Calculated properties

With rev-vdW-DF2, we obtain for the band of the rock of CH3 bonded to O (2 modes per cell) at the reacting site after the step MeOH → OMe* + H* (MeOH dissociates at a bond to H) on Ru(0001)-(2×2)-O (hcp hollow, 1/4 ML) (1.0 nm² cell) (remark: not checked against measurements; the product may have lower forms) an I_IR per cell (E ⊥ surface) of 0.1 km/mol.

Calculations on Mn diffusion via vacancies in ZrB2 (P6/mmm, no. 191) (on Zr's site, paired with a vacancy of Zr) with r²SCAN yield a net Bader charge of the Mn atom in the transition state of 0.74 e, a magnetic moment of Mn at the transition state of 3.43 μB, a transition-state relaxation volume of -1.4 Å3, a shortest Mn-B interatomic distance at the saddle point of 2.32 Å and a shortest Mn-Zr interatomic distance at the saddle point of 2.65 Å.

Calculations on monolayer H-MoTe2 on a polar monolayer of α-In2Se3-type Ga2Te3 (2×2 on √3×√3 cells, rotated by 30°, the polar layer strained to fit, the polar layer's dipole away from H-MoTe2, which lies on its sixfold side) with optB86b-vdW (remark: not checked against measurements; rough, as the gap is nearly or fully closed) yield a valence band offset (H-MoTe2's edge minus the polar layer's) of -0.060 eV, a valence band edge of H-MoTe2 relative to the vacuum below the polar layer of -4.446 eV, a conduction band offset (H-MoTe2's edge minus the polar layer's) of 1.054 eV and a conduction band edge of H-MoTe2 relative to the vacuum below the polar layer of -3.271 eV.

With GGA-PBEsol, we obtain for grain boundary diffusion of N along the Σ5 (210)[001] symmetric tilt grain boundary in fcc Ag (remark: the same calculation in r2SCAN missed its lab check) a ΔE_sub of N relative to the most stable N state there of 0.25 eV and an interstitial nitrogen energy relative to the most stable nitrogen state there of 0.00 eV.

With r2SCAN molecular dynamics, we obtain for a knocked-on oxygen atom in Si2N2O (sinoite structure, axes c < b < a, bonded to 2 Si, 200-atom cell at 0 K, kicked about 3° off [100], 18° from pointing at a bonded neighbour, on a line that passes 0.5 Å from the Si atom 1.6 Å ahead, one trajectory after a recoil of 35.7 eV) a PKA kinetic energy at t = 2.71 fs of 23.21 eV, a PKA kinetic energy at t = 3.84 fs of 11.71 eV, a PKA kinetic energy at t = 5.9 fs of 7.69 eV, a PKA kinetic energy at t = 8.6 fs of 9.41 eV, a PKA kinetic energy at t = 12.56 fs of 7.94 eV and a PKA kinetic energy at t = 19.15 fs of 7.18 eV.

Calculations on an O atom (neighbours Ga at 1.91 Å (which has 4 O), Ga at 1.94 Å (4 O), Zn at 1.95 Å (4 O)) in amorphous phase of In-Ga-Zn-O with 1:1:2 cation stoichiometry (defect-free, quenched sample 6, 1 eV broadening, energy scale calibrated to ZnO's measured peak) with LAK with a full core hole on r2SCAN geometries (remark: such values missed their lab check; a learned potential made the glass) yield an E_onset (O K-edge, σ = 0.25 Mb) of 532.36 eV, an E_centroid (O K-edge XAS, 528–548 eV) of 538.40 eV, an O K-edge XAS peak position (1st of 2 peaks) of 534.3 eV and an energy of the 2nd of 2 peaks in the O K-edge XANES of 542.2 eV.

Calculations on an O atom (bonded to 2 Ga and 1 Zn; 3.10 Å from the defect) at interstitial H (charge -1; as H on metal; nearest metals Zn at 1.6 Å, Zn at 1.8 Å, Zn at 3.1 Å, Zn at 3.2 Å and Ga at 3.3 Å) in non-crystalline Ga-Zn oxide of metal composition Ga:Zn = 1:5 with r²SCAN (remark: not checked against measurements; a learned potential made the glass; usually not the lowest form at this charge; without the cell's charged background, about 0.2 eV higher per unit of positive charge; with the core hole its sign may differ) yield an O 1s BE shift (initial state only) vs. mean O BE of the defect-free film of 0.20 eV and an O 1s binding energy shift without final-state effects, relative to the same atom in the absence of the defect of 0.07 eV.

Calculations on an In atom (bonded to 5 O at 2.08 to 2.25 Å) in amorphous phase of In-Ga-Zn-O with 1:1:4 cation stoichiometry (defect-free, quenched sample 5) with HSE06 on r2SCAN geometries (remark: such values missed their lab check, which had only other elements; a learned potential made the glass) yield a ¹¹⁵In quadrupolar coupling constant C_Q of 170 MHz.

With r²SCAN, we obtain for an In atom (bonded to 6 O; 3.68 Å from the defect) at an O vacancy with one H 3.8 Å away (charge -1; as H on metal; the missing O was bonded to 3 In and 1 Zn; the metals nearest to the vacant site are Zn at 1.8 Å, In at 1.8 Å, In at 2.2 Å, Zn at 2.9 Å and In at 3.2 Å) in amorphous In-Zn oxide (In:Zn = 2:1) (remark: such values missed their lab check, which had only other elements; a learned potential made the glass; it may ionize in a larger cell; metals trap two of the electrons, and in HSE06 such forms are almost never as stable as charge +1) a ¹¹⁵In quadrupolar coupling constant C_Q of 214 MHz and an EFG tensor asymmetry of 0.07.

With r2SCAN-D4//ωB97X-D3(BJ), we obtain for the gas-phase dissociative electron attachment e⁻ + Zr(OMe)4(NHMe2) → Zr(OMe)3(NHMe2) + OCH3⁻ (remark: not checked against measurements) a 0 K thermochemical threshold energy of 3.21 eV.

With r2SCAN+rVV10, we obtain for the etch step *HfF4 + HCl(g) → *HfF4-Cl + H (on 1 O), where Cl is shared with Hf (HCl splitting its H-Cl bond) on amorphous HfO2 film surface carrying 6.7 fluorine atoms per nm² (at a site where one Hf atom starts bonded to O at 1.96, O at 2.03, O at 2.03, F at 2.16, F at 2.18, F at 2.25, F at 2.43 Å, 1.19 nm² cell) (remark: one patch of a glass that a learned potential made; one site of one small amorphous model; other bonds change too; the product isn't quite the equation's; the surface is metastable, as it has a lower form) a reaction ZPE change, ΔZPE_rxn (product minus separated reactants) of 0.17 eV.

With r²SCAN, we obtain for an O atom (bonded to 1 In and 2 Ga; 2.61 Å from the defect) at interstitial H (charge -1; as H on metal; nearest metals Zn at 1.7 Å, In at 1.8 Å, Ga at 2.8 Å, Ga at 2.9 Å and Ga at 3.4 Å) in amorphous phase of In-Ga-Zn-O with 1:4:1 cation stoichiometry (remark: such values missed their lab check; a learned potential made the glass; usually not the lowest form at this charge) a ¹⁷O C_Q of 4.53 MHz and an EFG tensor asymmetry of 0.17.

With PBEsol (partly with r2SCAN force constants) + T-matrix and Boltzmann transport, we obtain for a K dopant on a C site (KC) in 4H-SiC (4H polytype, hexagonal (h) C site, charge +1, 2 unpaired electrons, no free-carrier scattering, 1e20 defects/cm³, averaged over directions) (remark: the same calculation in r2SCAN missed its lab check on dopants that give free carriers; the defect's scattering is probably a little low; leaves out scattering by the defect's spin or reorientation; from a small supercell, whose images affect the defect strongly; sensitive to a small gap between the defect's levels) a 300 K lattice thermal conductivity with phonon MFPs boundary-limited to 20 nm of 22.8 W m⁻¹ K⁻¹, a 300 K lattice thermal conductivity with phonon MFPs boundary-limited to 100 nm of 46.3 W m⁻¹ K⁻¹ and a 300 K lattice thermal conductivity with phonon MFPs boundary-limited to 1000 nm of 75.8 W m⁻¹ K⁻¹.

Calculations on the band of the antisymmetric N-H stretch of weakly hydrogen-bonded NH2 bonded to Hf and Si (the higher in wavenumber of 2 such; one mode per cell) at the reacting site after the step N-H* + N-HfCl3* → (N)2HfCl2* + HCl (earlier: HfCl4 binds at N-H and loses Cl as HCl) on β-phase Si3N4 (0001) surface with areal densities of 6.0 NH2/nm² and 6.0 NH/nm² (1.5 nm² cell) with GGA-PBEsol (remark: not checked against measurements; another conformer than in r2SCAN+rVV10; the product may have lower forms) yield an I_IR per cell (E ⊥ surface) of 14 km/mol.

With RPBE, we obtain for silicon interfacial diffusion at the coincidence-lattice interface of Rh(111) against Al-terminated Al2O3(0001) in its α phase (matched at 3:1 surface cells, rotated by 30°, Al2O3 strained by -2.2% and -2.2%) (remark: the same calculation in r2SCAN missed its lab check; an idealized interface; the cell's two interfaces act on each other across the thin layer) a migration barrier of the Si_Rh–V_Rh complex in the [-101] direction of 0.92 eV, a migration barrier of the Si_Rh–V_Rh complex in the [1-21] direction of 0.92 eV, an E_m^[-101] (Si interstitial/interstitialcy) of 2.14 eV and an E_m^[1-21] (Si interstitial/interstitialcy) of 2.14 eV.

With rev-vdW-DF2 with spin-orbit coupling, we obtain for a 4-layer stack of MoSi2N4 in AbBcBbA CaAbAaC AbBcBbA BcCaCcB stacking (sites lettered from the bottom, anions in capitals) (remark: not checked against measurements) a VBM at Γ relative to the vacuum level above of -5.272 eV, a layer-resolved VBM weight (layer 1, numbered bottom to top) of 6 %, a layer-resolved VBM weight (layer 2, numbered bottom to top) of 87 %, a layer-resolved VBM weight (layer 3, numbered bottom to top) of 7 %, a layer-resolved VBM weight (layer 4, numbered bottom to top) of 0.00 % and an energy of the conduction band bottom at K with the top-side vacuum level set to zero of -3.836 eV.

Calculations on CH2CHCH2* → CH2CCH2* + H* on Pt(111) with optB88-vdW//rev-vdW-DF2 (remark: not checked against measurements) yield a reaction energy relative to isolated adsorbed species, without coadsorbate interactions of 0.32 eV.

Calculations on an O atom (bonded to 3 In and 1 Ga; 2.85 Å from the defect) at an O vacancy holding one H (charge -1; as H on metal; the missing O was bonded to 2 In and 2 Ga; nearest metals Ga at 2.3 Å, In at 2.3 Å, Ga at 2.5 Å, In at 2.7 Å and Ga at 2.8 Å) in non-crystalline In-Ga oxide of metal composition In:Ga = 1:1 with r²SCAN (remark: not checked against measurements; a learned potential made the glass; it may ionize in a larger cell; metals trap two of the electrons, and in HSE06 such forms are almost never as stable as charge +1; without the cell's charged background, about 0.2 eV higher per unit of positive charge; with the core hole its sign may differ) yield an O 1s BE shift (initial state only) vs. mean O BE of the defect-free film of -0.07 eV and an O 1s binding energy shift without final-state effects, relative to the same atom in the absence of the defect of -0.26 eV.

Calculations on Na/Nb co-doped SrTiO3 perovskite (1 Na replacing Sr and 1 Nb replacing Ti per 8 f.u.) (one quasi-random cell, stress-free, space group Cm, pseudocubic axes a ≤ b ≤ c, single domain at 0 K and fixed strain) with LDA (remark: the same calculation in r2SCAN+rVV10 missed its lab check; a very soft mode makes the permittivity uncertain along one axis; the cell is polar, so this may be a frozen ferroelectric's response; omits the quantum motion that keeps real SrTiO3 non-polar) yield a mean static dielectric constant ε_0 of 179, a static dielectric constant along a of 166, a b-axis static k value of 186 and a static ε_r along c of 186.

Calculations on planar-constrained hexagonal h-AlN with 8.33% of the cations replaced by Zn and 8.33% by Ti (clamped to the wurtzite phase's (0001) plane at -1% biaxial strain, one quasi-random Al40Zn4Ti4N48 cell) with r²SCAN (remark: not checked against measurements) yield a film energy relative to the wurtzite-type film of 434.4 meV per formula unit.

With HSE, we obtain for an N vacancy with added 2 H near the interface of Al2O3 on Al0.25Ga0.75N(0001) (1.5 Å into the Al0.25Ga0.75N from interface 1, the Ga face, (0001), of Al0.25Ga0.75N against Al2O3) (remark: one site in one model; the defect moves or rebonds away from this site; not checked against measurements) an E_b relative to 2 free H atoms (positive if bound), at fixed charge q = +1 of 3.46 eV and an energy released on binding 2 free H atoms, E_F = E_CBM of Al0.25Ga0.75N of 4.85 eV.

With optB88-vdW//rev-vdW-DF2, we obtain for the reaction Zr(N(CH3)2)3(Cp)* + H* → Zr(N(CH3)2)2(Cp)* + HN(CH3)2* on Al-terminated D023-ZrAl3(110) (remark: this method puts whole depositions too far uphill) a reaction energy relative to isolated adsorbed species, without coadsorbate interactions of -1.31 eV.

With HSE, we obtain for interstitial Ar in tetragonal BaTiO3 (P4mm) (remark: the perfect host is probably unstable at 0 K; the guest may have taken a host atom's site) a shortest Ar–O bond length, q = +2 of 2.32 Å and a shortest Ar–O bond length, q = 0 of 2.45 Å.

With HISS, we obtain for the Si dangling bond with one O and two C back-bonds close to the interface between a SiO2 overlayer and 3C-SiC(001) (0.8 Å into the 3C-SiC from interface 1) (remark: one site in one model; the same calculation in HSE06 failed its lab check) an effective electron correlation energy, U_eff, of the defect in charge state 0 of 1.14 eV.

Calculations on indium interstitial close to the amorphous HfO2/amorphous In3GaZn2O8 interface (0.5 Å into the amorphous HfO2 from interface 1, bonded to 5 O at charge +3, bonded to 5 O + 1 Zn at charge +1) with HSE (remark: one site in one model; includes a wider rearrangement of the stack; the defect moves or rebonds away from this site; not converged with the cell's size; this method missed its lab check) yield an effective electron correlation energy, U_eff, of the defect in charge state +2 of -1.81 eV.

With HSE, we obtain for a vanadium dopant on a Ti site in anatase TiO2 (charge 0, spin 1/2, about Cs symmetry, nucleus: O with 1 V at 1.87 Å and 2 Ti at 1.97 to 1.98 Å, 1.87 Å from the atom with the most spin) a ¹⁷O HFC principal value A_ii (lowest in magnitude) of -4.08 MHz, an intermediate-magnitude principal value of the ¹⁷O hyperfine tensor of 4.99 MHz, a ¹⁷O A-tensor eigenvalue of largest magnitude of 10.5 MHz and an A_iso^core(¹⁷O) of -1.83 MHz.

With G0W0@ωB97X-D3(BJ)//ωB97X-D3(BJ), we obtain for gaseous Ni(O)H (name: hydridooxonickel) (remark: not checked against measurements; a ground state's spin is unsure) a vertical ionization energy from occupied level 7 (counted from the HOMO, degenerate levels as one) of 12.5 eV, a vertical ionization energy from occupied level 8 (counted from the HOMO, degenerate levels as one) of 12.6 eV, a vertical ionization energy from occupied level 9 (counted from the HOMO, degenerate levels as one) of 13.0 eV, a vertical ionization energy from occupied level 10 (counted from the HOMO, degenerate levels as one) of 13.5 eV, a vertical ionization energy from occupied level 11 (counted from the HOMO, degenerate levels as one) of 13.8 eV and a vertical ionization energy from occupied level 12 (counted from the HOMO, degenerate levels as one) of 15.1 eV.

Calculations on the reaction Si-C + HBr → Si-Br + H-C of one molecule with one Si-C bond in H-free amorphous silicon oxycarbide with 9 at.% C (Si42C10O64 model) (at one 1.97 Å bond picked for a low product, with the attacked Si bonded to 3 O and 1 C, and the leaving C to 4 Si at angles of 100°, 110° and 111° to the bond) with r2SCAN+rVV10 (remark: the glass is a bond-switching model) yield a ΔE_ZPE (free gas + empty glass → pre-reactive complex) of 0.04 eV and a ZPE(products) − ZPE(free reactant molecule) − ZPE(empty glass) of 0.17 eV.

With HSE, we obtain for an Os dopant on an Al site (OsAl) in wurtzite AlN (charge -1, spin 1, about C3v symmetry) a total net spin on aluminum atoms of 0.20 electrons, a total net spin on nitrogen atoms of 0.46 electrons and a total net spin on osmium atoms of 1.34 electrons.

Calculations on the reaction O-B(OEt)2* + H2O → O-B(OH)(OEt)* + EtOH (co-reactant's ligand exchange; following O-H* + B(OEt)3 → O-B(OEt)2* + EtOH; the grafted B is bonded to one O of the surface) on α-cristobalite SiO2(101) with 4.9 single silanols per nm² (1.63 nm² cell) with RPBE//r2SCAN+rVV10 (remark: not checked against measurements) yield a reactant adsorption energy (negative if bound) of -0.41 eV, a ΔE_rxn (separated reactants → separated products) of -0.08 eV, an overall reaction energy at the most favourable site found (isolated reactants → isolated products) of -0.19 eV, a reaction energy ΔE from non-interacting reactants to adsorbed products, desorption not included of -0.34 eV and a desorption energy of the gas-phase product of 0.26 eV.

With ωB97X-D3(BJ), we obtain for the exchange reaction IrH2F4(g) + BH3(g) → IrH3F3(g) + BH2F(g) a distance between the newly bonded B and F atoms in the second product of 1.32 Å, a BO_Mayer(B–F) of the new bond in product 2 of 1.21 and a net charge on B in the second product from Hirshfeld population analysis of 0.26 e.

Calculations on the nonpolar orthorhombic Pbcn polymorph of HfO2 in which Gd occupies 6.25% of the metal positions and F occupies 3.12% of the anion positions (stress-free, one quasi-random Hf30Gd2O62F2 cell) with HSE06 on r2SCAN+rVV10 geometries (remark: not checked against measurements; 4f levels left out) yield a calculated band gap E_g (counting any defect levels) of 6.50 eV.